Q: What does r2SCAN meta-GGA give for HfO<sub>2</sub>, antipolar o-phase (Pbca), Sn on 3.12% of cation sites, 3.12% of O sites vacant and uncompensated (stress-free, one quasi-random Hf31SnO62 cell) (remark: not checked against measurements)?
A: The shortest edge of the pseudocubic cell is 5.000 Å, the middle edge of the pseudocubic cell is 5.070 Å and the longest edge of the pseudocubic cell is 5.232 Å.

Q: What does r2SCAN meta-GGA give for tetragonal P42/nmc ZrO<sub>2</sub> with Zn and Mo substituting 3.12% and 3.12% of the cations, respectively (stress-free, one quasi-random Zr30ZnMoO64 cell) (remark: not checked against measurements)?
A: The shortest edge of the pseudocubic cell is 5.092 Å, the middle edge of the pseudocubic cell is 5.092 Å and the longest edge of the pseudocubic cell is 5.231 Å.

Task: estimate the r²SCAN+rVV10 result for ZrO<sub>2</sub> in the tetragonal P42/nmc structure with Sc replacing 12.5% of the cations and F replacing 6.25% of the anions (stress-free, one quasi-random Zr28Sc4O60F4 cell) (remark: not checked against measurements).
Answer: shortest edge of the pseudocubic cell 5.085 Å, middle edge of the pseudocubic cell 5.086 Å and longest edge of the pseudocubic cell 5.204 Å

Q: What does r2SCAN meta-GGA give for O-deficient, Al-doped monoclinic HfO<sub>2</sub> (P21/c), 12.5% of cation sites holding Al and 3.12% of O sites empty for charge neutrality (stress-free, one quasi-random Hf28Al4O62 cell) (remark: not checked against measurements)?
A: The shortest edge of the pseudocubic cell is 5.046 Å, the middle edge of the pseudocubic cell is 5.146 Å and the longest edge of the pseudocubic cell is 5.235 Å.

Task: estimate the r2SCAN meta-GGA result for Pca2₁ ZrO<sub>2</sub> with 3.12% Sr on cation sites, compensated by vacancies on 1.56% of O sites (clamped to the polar phase's (001) plane at -2% biaxial strain, in its own lowest orientation, one quasi-random Zr31SrO63 cell) (remark: not checked against measurements).
Answer: shortest edge of the pseudocubic cell 4.976 Å, middle edge of the pseudocubic cell 5.191 Å and longest edge of the pseudocubic cell 5.317 Å

Task: estimate the DFT (PBEsol) result for antipolar o-Hf<sub>0.5</sub>Zr<sub>0.5</sub>O<sub>2</sub> (Pbca) with 6.25% Y cation substitution compensated by 1.56% vacancies on the O sublattice (clamped to the polar phase's (111) plane at -1% biaxial strain, in its own lowest orientation, one quasi-random Hf15Zr15Y2O63 cell) (remark: not checked against measurements).
Answer: shortest edge of the pseudocubic cell 5.008 Å, middle edge of the pseudocubic cell 5.071 Å and longest edge of the pseudocubic cell 5.225 Å

Q: What does r²SCAN+rVV10 give for antipolar o-Hf<sub>0.5</sub>Zr<sub>0.5</sub>O<sub>2</sub> (Pbca) with 6.25% Gd cation substitution compensated by 1.56% vacancies on the O sublattice (clamped to the polar phase's (111) plane at -2% biaxial strain, in its own lowest orientation, one quasi-random Hf15Zr15Gd2O63 cell) (remark: not checked against measurements)?
A: The shortest edge of the pseudocubic cell is 4.996 Å, the middle edge of the pseudocubic cell is 5.059 Å and the longest edge of the pseudocubic cell is 5.221 Å.

Q: What does DFT (PBEsol) give for non-polar orthorhombic HfO<sub>2</sub> (space group Pbcn) doped with 3.12 cat.% Ca and charge-balanced by oxygen vacancies on 1.56% of oxygen sites (clamped to the polar phase's (001) plane at -3% biaxial strain, in its own lowest orientation, one quasi-random Hf31CaO63 cell) (remark: not checked against measurements)?
A: The shortest edge of the pseudocubic cell is 4.870 Å, the middle edge of the pseudocubic cell is 5.075 Å and the longest edge of the pseudocubic cell is 5.784 Å.

Task: estimate the DFT-LDA result for Ca-doped monoclinic Hf<sub>0.5</sub>Zr<sub>0.5</sub>O<sub>2</sub> (P21/c) with 3.12% of cation sites doped, charge-compensating O vacancies on 1.56% of O sites and uncompensated O vacancies on a further 3.12% (stress-free, one quasi-random Zr16Hf15CaO61 cell) (remark: not checked against measurements).
Answer: shortest edge of the pseudocubic cell 5.071 Å, middle edge of the pseudocubic cell 5.154 Å and longest edge of the pseudocubic cell 5.235 Å

Q: What does r²SCAN+rVV10 give for aluminum- and tantalum-codoped HfO<sub>2</sub>, space group Pbcn (No. 60), cation-site fractions 12.5% Al and 12.5% Ta (stress-free, one quasi-random Hf24Al4Ta4O64 cell) (remark: not checked against measurements)?
A: The shortest edge of the pseudocubic cell is 4.826 Å, the middle edge of the pseudocubic cell is 5.120 Å and the longest edge of the pseudocubic cell is 5.646 Å.

Task: estimate the DFT (PBEsol) result for Hf<sub>0.5</sub>Zr<sub>0.5</sub>O<sub>2</sub> with the monoclinic P21/c structure and dual cation substitution by Ga (9.38%) and V (9.38%) (stress-free, one quasi-random Hf13Zr13Ga3V3O64 cell) (remark: not checked against measurements).
Answer: shortest edge of the pseudocubic cell 5.078 Å, middle edge of the pseudocubic cell 5.093 Å and longest edge of the pseudocubic cell 5.328 Å

Q: What does r2SCAN meta-GGA give for monoclinic ZrO<sub>2</sub> (P21/c) with 6.25% of its metal sites occupied by Ge and 1.56% of its O sites empty, the vacancies being uncompensated (stress-free, one quasi-random Zr30Ge2O63 cell) (remark: not checked against measurements)?
A: The shortest edge of the pseudocubic cell is 5.144 Å, the middle edge of the pseudocubic cell is 5.205 Å and the longest edge of the pseudocubic cell is 5.347 Å.

Task: estimate the HSE06 hybrid DFT result for O-deficient, Zn-doped monoclinic Hf<sub>0.5</sub>Zr<sub>0.5</sub>O<sub>2</sub> (P21/c), 9.38% of cation sites holding Zn and 4.69% of O sites empty for charge neutrality (stress-free, one quasi-random Zr15Hf14Zn3O61 cell) (remark: not checked against measurements).
Answer: shortest edge of the pseudocubic cell 5.154 Å, middle edge of the pseudocubic cell 5.157 Å and longest edge of the pseudocubic cell 5.308 Å

Task: estimate the DFT (PBEsol) result for antipolar o-ZrO<sub>2</sub> (Pbca) with 6.25% Sc cation substitution compensated by 1.56% vacancies on the O sublattice (clamped to the polar phase's (111) plane at +2% biaxial strain, in its own lowest orientation, one quasi-random Zr30Sc2O63 cell) (remark: not checked against measurements).
Answer: shortest edge of the pseudocubic cell 5.070 Å, middle edge of the pseudocubic cell 5.127 Å and longest edge of the pseudocubic cell 5.276 Å

Task: estimate the DFT (PBEsol) result for HfO<sub>2</sub> in the tetragonal P42/nmc phase with 12.5% cerium substitution on the cation sublattice (clamped to the polar phase's (111) plane at +2% biaxial strain, in its own lowest orientation, one quasi-random Hf28Ce4O64 cell) (remark: not checked against measurements; the tetragonal cell is distorted, and is tetragonal only on average).
Answer: shortest edge of the pseudocubic cell 5.121 Å, middle edge of the pseudocubic cell 5.150 Å and longest edge of the pseudocubic cell 5.235 Å

Q: What does r²SCAN+rVV10 give for lanthanum- and molybdenum-codoped HfO<sub>2</sub>, space group Pbcn (No. 60), cation-site fractions 6.25% La and 3.12% Mo (stress-free, one quasi-random Hf29La2MoO64 cell) (remark: not checked against measurements)?
A: The shortest edge of the pseudocubic cell is 4.987 Å, the middle edge of the pseudocubic cell is 5.181 Å and the longest edge of the pseudocubic cell is 5.636 Å.

Q: What does DFT-LDA give for monoclinic (P21/c) ZrO2 with Ge on 9.38% of the cation sites (stress-free, one quasi-random Zr29Ge3O64 cell) (remark: not checked against measurements)?
A: The shortest edge of the pseudocubic cell is 5.066 Å, the middle edge of the pseudocubic cell is 5.098 Å and the longest edge of the pseudocubic cell is 5.298 Å.

Task: estimate the DFT (PBEsol) result for polar orthorhombic (Pca21) ZrO<sub>2</sub> with Ge on 6.25% of the cation sites (clamped to the polar phase's (111) plane at -2% biaxial strain, in its own lowest orientation, one quasi-random Zr30Ge2O64 cell) (remark: not checked against measurements).
Answer: shortest edge of the pseudocubic cell 5.000 Å, middle edge of the pseudocubic cell 5.021 Å and longest edge of the pseudocubic cell 5.248 Å

Q: What does DFT-LDA give for tetragonal (P42/nmc) ZrO2 with Gd on 6.25% of the cation sites and compensating vacancies on 1.56% of the O sites (clamped to the polar phase's (111) plane at 0% biaxial strain, in its own lowest orientation, one quasi-random Zr30Gd2O63 cell) (remark: not checked against measurements)?
A: The shortest edge of the pseudocubic cell is 5.050 Å, the middle edge of the pseudocubic cell is 5.065 Å and the longest edge of the pseudocubic cell is 5.127 Å.

Q: What does r2SCAN meta-GGA give for Hf<sub>0.5</sub>Zr<sub>0.5</sub>O<sub>2</sub>:Ti (12.5 cat%) in the monoclinic P21/c phase (stress-free, one quasi-random Hf14Zr14Ti4O64 cell) (remark: not checked against measurements)?
A: The shortest edge of the pseudocubic cell is 5.093 Å, the middle edge of the pseudocubic cell is 5.167 Å and the longest edge of the pseudocubic cell is 5.289 Å.

Task: estimate the DFT (PBEsol) result for polar orthorhombic (Pca21) HfO<sub>2</sub> with Si on 6.25% of the cation sites (clamped to the polar phase's (001) plane at +1% biaxial strain, in its own lowest orientation, one quasi-random Hf30Si2O64 cell) (remark: not checked against measurements).
Answer: shortest edge of the pseudocubic cell 4.963 Å, middle edge of the pseudocubic cell 5.038 Å and longest edge of the pseudocubic cell 5.317 Å

Task: estimate the r2SCAN meta-GGA result for co-substituted orthorhombic HfO<sub>2</sub> (space group Pbcn, No. 60) with cation-site occupancies of 3.12% Gd and 3.12% Sc and 1.56% of the O sublattice unoccupied to balance the charge (stress-free, one quasi-random Hf30GdScO63 cell) (remark: not checked against measurements).
Answer: shortest edge of the pseudocubic cell 4.934 Å, middle edge of the pseudocubic cell 5.223 Å and longest edge of the pseudocubic cell 5.701 Å

Task: estimate the r2SCAN meta-GGA result for tetragonal P42/nmc HfO<sub>2</sub> with Yb substituting 6.25% of the cation sites and charge-compensating vacancies on 1.56% of the O sites (stress-free, one quasi-random Hf30Yb2O63 cell) (remark: not checked against measurements; the tetragonal cell has distorted in this method).
Answer: shortest edge of the pseudocubic cell 5.076 Å, middle edge of the pseudocubic cell 5.097 Å and longest edge of the pseudocubic cell 5.182 Å

Task: estimate the r²SCAN+rVV10 result for co-substituted orthorhombic HfO<sub>2</sub> (space group Pbcn, No. 60) with cation-site occupancies of 3.12% La and 3.12% Gd and 1.56% of the O sublattice unoccupied to balance the charge (stress-free, one quasi-random Hf30LaGdO63 cell) (remark: not checked against measurements).
Answer: shortest edge of the pseudocubic cell 4.960 Å, middle edge of the pseudocubic cell 5.212 Å and longest edge of the pseudocubic cell 5.661 Å

Task: estimate the r²SCAN+rVV10 result for tetragonal P42/nmc ZrO<sub>2</sub> with Gd and Ta substituting 12.5% and 12.5% of the cations, respectively (stress-free, one quasi-random Zr24Gd4Ta4O64 cell) (remark: not checked against measurements).
Answer: shortest edge of the pseudocubic cell 5.121 Å, middle edge of the pseudocubic cell 5.135 Å and longest edge of the pseudocubic cell 5.205 Å

Task: estimate the DFT-LDA result for tetragonal P42/nmc ZrO<sub>2</sub> with Zn substituting 9.38% of the cation sites and charge-compensating vacancies on 4.69% of the O sites (stress-free, one quasi-random Zr29Zn3O61 cell) (remark: not checked against measurements; the tetragonal cell is distorted, and is tetragonal only on average).
Answer: shortest edge of the pseudocubic cell 5.045 Å, middle edge of the pseudocubic cell 5.061 Å and longest edge of the pseudocubic cell 5.079 Å

Q: What does r²SCAN+rVV10 give for antipolar orthorhombic (Pbca) HfO2 with Y on 12.5% of the cation sites and compensating vacancies on 3.12% of the O sites, with the dopants filling adjacent cation planes in turn, normal to the polar phase's a axis (stress-free, Hf28Y4O62 cell)?
A: The shortest edge of the pseudocubic cell is 5.053 Å, the middle edge of the pseudocubic cell is 5.093 Å and the longest edge of the pseudocubic cell is 5.233 Å.

Task: estimate the DFT-LDA result for tetragonal (P42/nmc) Hf0.5Zr0.5O2 with Ce on 6.25% of the cation sites (clamped to the polar phase's (111) plane at +1% biaxial strain, in its own lowest orientation, one quasi-random Hf15Zr15Ce2O64 cell) (remark: not checked against measurements).
Answer: shortest edge of the pseudocubic cell 5.054 Å, middle edge of the pseudocubic cell 5.061 Å and longest edge of the pseudocubic cell 5.156 Å

Q: What does r2SCAN meta-GGA give for antipolar orthorhombic (Pbca) HfO2 with Ti on 3.12% of the cation sites (stress-free, one quasi-random Hf31TiO64 cell) (remark: not checked against measurements)?
A: The shortest edge of the pseudocubic cell is 4.996 Å, the middle edge of the pseudocubic cell is 5.055 Å and the longest edge of the pseudocubic cell is 5.222 Å.

Task: estimate the r²SCAN+rVV10 result for Hf<sub>0.5</sub>Zr<sub>0.5</sub>O<sub>2</sub>:Sn (6.25 cat%) in the monoclinic P21/c phase (stress-free, one quasi-random Hf15Zr15Sn2O64 cell) (remark: not checked against measurements).
Answer: shortest edge of the pseudocubic cell 5.109 Å, middle edge of the pseudocubic cell 5.199 Å and longest edge of the pseudocubic cell 5.283 Å

Task: estimate the r²SCAN+rVV10 result for ZrO<sub>2</sub> with the monoclinic P21/c structure and dual cation substitution by La (3.12%) and Ta (3.12%) (stress-free, one quasi-random Zr30LaTaO64 cell) (remark: not checked against measurements).
Answer: shortest edge of the pseudocubic cell 5.140 Å, middle edge of the pseudocubic cell 5.246 Å and longest edge of the pseudocubic cell 5.287 Å

Task: estimate the r²SCAN+rVV10 result for antipolar orthorhombic (Pbca) Hf0.5Zr0.5O2 with Gd on 12.5% of the cation sites, Ce on 6.25% of the cation sites and compensating vacancies on 3.12% of the O sites (stress-free, one quasi-random Hf13Zr13Gd4Ce2O62 cell) (remark: not checked against measurements; the antipolar phase is strongly distorted).
Answer: shortest edge of the pseudocubic cell 5.123 Å, middle edge of the pseudocubic cell 5.145 Å and longest edge of the pseudocubic cell 5.245 Å